Simulation summary

According to EAM (force field), Co2Ni9Pd [P4/mmm] has a lowest Γ-point phonon frequency excluding acoustic modes (imaginary reported as negative) of 99.17 1/cm. According to GFN1-xTB (tight binding), AlAs2B4P3 [Imm2] has a lowest Γ-point phonon frequency excluding acoustic modes (imaginary reported as negative) of 80.99 1/cm.